DFT results

compound	space group	theory	density [g/cm³]	energy above competing phases [meV/atom]	cohesive energy [eV/atom]	states at Fermi level [per eV per atom]	expt.
C16 Zr2Ni	I4/mcm	r2SCAN meta-GGA	7.29	-1	5.65	0.94	density 7.234 g/cm³ (single crystal, 293 K)